RPBE//rev-vdW-DF2 run on H2(ads) on O-precovered Rh(111) with an O areal density of 9.9 × 10^14 cm⁻², 1.01 nm² cell (remark: the same calculation in rev-vdW-DF2 missed its lab check on clean surfaces; it may split as it lands; the search may have missed a lower arrangement of the layer; it binds differently on the clean surface) finished: E_ads − E_ads(clean surface), positive if weaker = 0.24 eV
r²SCAN+rVV10//rev-vdW-DF2 run on MoO2Cl2* on CH3-precovered Mo(110), 3.6 CH3 nm⁻², 1.12 nm² cell (remark: the same calculation in rev-vdW-DF2 missed its lab check on clean surfaces; it may split as it lands) finished: E_ads − E_ads(clean surface), positive if weaker = 0.58 eV
RPBE//rev-vdW-DF2 run on NH2 adsorbed on Ir(111) precovered with 1.9 acac per nm², 1.61 nm² cell, acac: acetylacetonate (remark: the same calculation in rev-vdW-DF2 missed its lab check on clean surfaces; the clean surface's cell may differ in width) finished: E_ads − E_ads(clean surface), positive if weaker = 0.09 eV
optB88-vdW//rev-vdW-DF2 run on Ru(CH3C(O)CHC(CH2)O)(acac)2 adsorbed on Ru(0001) precovered with 15.7 Si per nm², 1.59 nm² cell, acac: acetylacetonate (remark: the same calculation in rev-vdW-DF2 missed its lab check on clean surfaces; close to its periodic image, so may depend on the cell's size; the search may have missed a lower arrangement of the layer; it binds differently on the clean surface) finished: E_ads − E_ads(clean surface), positive if weaker = 0.97 eV
r²SCAN+rVV10//rev-vdW-DF2 run on adsorbed Al(CH3)2 on the Al/Ni-terminated (110) surface of NiAl at a cyclopentadienyl precoverage of 3.7 nm⁻², 1.64 nm² cell (remark: the same calculation in rev-vdW-DF2 missed its lab check on clean surfaces; an adsorbed state may be short-lived; the clean surface's cell may differ in width) finished: E_ads − E_ads(clean surface), positive if weaker = 0.82 eV
RPBE//rev-vdW-DF2 run on H2 adsorbed on Si-terminated CoSi2(111) precovered with 2.0 Co(Cp) per nm², 1.49 nm² cell (remark: the same calculation in rev-vdW-DF2 missed its lab check on clean surfaces; the clean surface's cell may differ in width) finished: E_ads − E_ads(clean surface), positive if weaker = 0.00 eV